Compound, Space group, Theory, Remark, Total magnetic moment per atom [μ_B/atom]
AlRe2Si2, No. 139, GGA-PBE, -, 0.00
Ba4Rb2O, No. 21, r²SCAN+rVV10, -, 0.09
RuAcH3, No. 221, r²SCAN, the magnetic order is undecided, 0.05
Hg2AuSc3N2, No. 164, r²SCAN+rVV10, -, 0.00
Ru2Si, No. 62, r²SCAN, -, 0.00
brannerite-type cadmium metavanadate, No. 12, r²SCAN+rVV10, -, 0.00
Ac2CaTe3, No. 71, r²SCAN+rVV10, -, 0.00
Rh3BaB2, No. 191, GGA-PBE, -, 0.00
NiP4, No. 14, r²SCAN, -, 0.00
CaGeH, No. 63, r²SCAN, -, 0.00
SrCdAl, Imma, GGA-PBE, -, 0.00
ZnIr5Mg2B2, No. 127, r²SCAN, -, 0.00
LaAuO2, P63/mmc, r²SCAN, -, 0.00
HgRb4As2, No. 166, r²SCAN, -, 0.00
AuK3S2, No. 167, r²SCAN+rVV10, -, 0.00
Pd3LaH4, No. 221, r²SCAN, -, 0.00